Calculated properties

PBEsol at r2SCAN's lattice gives C on O's site in α-Al2O3 (space group R-3c) (charge -2, C1 symmetry) an interatomic distance d_C–Al from the defect C, averaged over 3 adjacent Al atoms of 1.903 Å.